At the harmonic transition-state theory on rev-vdW-DF2 level, the reaction Ru(Me-amd)2(CO)2* → Ru(Me-amd)2(CO)* + CO* on Ru(10-15) precovered with 5.9 CH3 per nm² (1.69 nm² cell, Me-amd: N,N'-dimethylacetamidinate) (remark: this method missed its lab check on clean surfaces' barriers; the saddle has no imaginary mode on a rigid slab; the layer rearranges into a higher form than its reference, and a lower one may exist; the search may have missed a lower arrangement of the layer; may be too fast, as any rise to the separated fragments isn't counted) shows a log10 of the reactive sticking probability at 300 °C, assuming no blocking by the layer of -0.9.
At the harmonic transition-state theory on r2SCAN+rVV10//rev-vdW-DF2 level, the reaction chd* → cyclo[CH2CHCHCHCHCH]* + H* on Mo(110) precovered with 3.6 N(CH3)2 per nm² (1.12 nm² cell, chd: 1,3-cyclohexadiene) (remark: the same calculation in rev-vdW-DF2 missed its lab check on clean surfaces' barriers; the layer rearranges into a higher form than its reference, and a lower one may exist; any barrier to entering the layer is left out; may be too fast, as any rise to the separated fragments isn't counted) shows a log10 of the reactive sticking probability at 300 °C, assuming no blocking by the layer of 0.0.